Computed values

r2SCAN meta-GGA gives CrSiPO [P4/nmm] an occupation n_3d per Cr atom of 4.4, an E_F-referenced center of mass of the occupied Cr 3d partial DOS of -2.29 eV, an occupation n_3p per Si atom of 1.9, an E_F-referenced center of mass of the occupied Si 3p partial DOS of -4.67 eV, an occupation n_3p per P atom of 3.4 and an E_F-referenced center of mass of the occupied P 3p partial DOS of -5.21 eV. r2SCAN+rVV10 predicts that Ca3Rh [Cmcm] has an occupation n_4d per Rh atom of 9.1 and an E_F-referenced center of mass of the occupied Rh 4d partial DOS of -1.79 eV. r2SCAN+rVV10 predicts that monoclinic C5H3BrO2 [P2_1/c] has an occupation n_4p per Br atom of 5.0 and a bromine 4p band centre (filled states only, valence band top at zero) of -2.39 eV. r2SCAN meta-GGA predicts that rhombohedral Y3ScRh8 [R3m] has an occupation n_4d per Y atom of 2.0, an E_F-referenced center of mass of the occupied Y 4d partial DOS of -2.61 eV, an occupation n_3d per Sc atom of 1.7, an E_F-referenced center of mass of the occupied Sc 3d partial DOS of -2.27 eV, an occupation n_4d per Rh atom of 8.3 and an E_F-referenced center of mass of the occupied Rh 4d partial DOS of -2.65 eV. r2SCAN meta-GGA predicts that orthorhombic SrPtGa [Pnma] has an occupation n_5d per Pt atom of 9.2, an E_F-referenced center of mass of the occupied Pt 5d partial DOS of -3.18 eV, an occupation n_4s per Ga atom of 1.5, an E_F-referenced center of mass of the occupied Ga 4s partial DOS of -6.31 eV, an occupation n_4p per Ga atom of 2.4 and an E_F-referenced center of mass of the occupied Ga 4p partial DOS of -2.71 eV. r2SCAN meta-GGA predicts that cubic Nb3Cu3C [Fd-3m] has an occupation n_4d per Nb atom of 4.2, an E_F-referenced center of mass of the occupied Nb 4d partial DOS of -2.58 eV, an occupation n_3d per Cu atom of 9.7, an E_F-referenced center of mass of the occupied Cu 3d partial DOS of -3.08 eV, an occupation n_2p per C atom of 3.2 and an E_F-referenced center of mass of the occupied C 2p partial DOS of -4.40 eV. r2SCAN meta-GGA gives tetragonal Pd5SnBi [P4/mmm] an occupation n_6s per Bi atom of 1.7, an E_F-referenced center of mass of the occupied Bi 6s partial DOS of -11.51 eV, an occupation n_6p per Bi atom of 3.1 and an E_F-referenced center of mass of the occupied Bi 6p partial DOS of -4.45 eV. r2SCAN+rVV10 predicts that triclinic C13H15Cl4N3O2Sn [P-1] has an occupation n_5p per Sn atom of 1.1, a tin 5p band centre (filled states only, valence band top at zero) of -4.20 eV, an occupation n_2p per C atom of 2.7, a carbon 2p band centre (filled states only, valence band top at zero) of -5.39 eV, an occupation n_2p per O atom of 4.7 and an oxygen 2p band centre (filled states only, valence band top at zero) of -3.80 eV. r2SCAN meta-GGA predicts that cubic NbVMoRu [F-43m] has an occupation n_4d per Nb atom of 4.1, an E_F-referenced center of mass of the occupied Nb 4d partial DOS of -3.17 eV, an occupation n_3d per V atom of 3.7, an E_F-referenced center of mass of the occupied V 3d partial DOS of -2.36 eV, an occupation n_4d per Mo atom of 5.4 and an E_F-referenced center of mass of the occupied Mo 4d partial DOS of -2.59 eV. r2SCAN meta-GGA predicts that orthorhombic Sc2HfRu3Ge3 [Amm2] has an occupation n_4s per Ge atom of 1.3, an E_F-referenced center of mass of the occupied Ge 4s partial DOS of -9.55 eV, an occupation n_4p per Ge atom of 3.0 and an E_F-referenced center of mass of the occupied Ge 4p partial DOS of -3.50 eV. r2SCAN+rVV10 gives orthorhombic BaZnMnSe3 [Cmcm] an occupation n_5p per Ba atom of 6.0, a barium 5p band centre (filled states only, valence band top at zero) of -13.07 eV, an occupation n_3d per Zn atom of 10, a zinc 3d band centre (filled states only, valence band top at zero) of -7.06 eV, an occupation n_3d per Mn atom of 5.3 and a manganese 3d band centre (filled states only, valence band top at zero) of -2.90 eV. r2SCAN+rVV10 gives orthorhombic CsCuZrTe2S [Cmcm] an occupation n_5s per Te atom of 1.8, a tellurium 5s band centre (filled states only, valence band top at zero) of -11.38 eV, an occupation n_5p per Te atom of 4.7, a tellurium 5p band centre (filled states only, valence band top at zero) of -2.76 eV, an occupation n_3p per S atom of 4.9 and a sulfur 3p band centre (filled states only, valence band top at zero) of -3.84 eV. r2SCAN meta-GGA gives hexagonal NdNi5Sn [P6_3/mmc] an occupation n_5p per Sn atom of 2.9 and an E_F-referenced center of mass of the occupied Sn 5p partial DOS of -3.71 eV. r2SCAN+rVV10 predicts that trigonal Bi2Sn2Te5 [P-3m1] has an occupation n_5s per Te atom of 1.8, an E_F-referenced center of mass of the occupied Te 5s partial DOS of -11.64 eV, an occupation n_5p per Te atom of 4.3 and an E_F-referenced center of mass of the occupied Te 5p partial DOS of -3.17 eV. r2SCAN meta-GGA gives triclinic BaGa2SiS6 [P1] an occupation n_3p per S atom of 4.7 and a sulfur 3p band centre (filled states only, valence band top at zero) of -2.00 eV. r2SCAN meta-GGA predicts that SrMg2Au4 [I4/mmm] has an occupation n_5d per Au atom of 9.8 and an E_F-referenced center of mass of the occupied Au 5d partial DOS of -4.70 eV.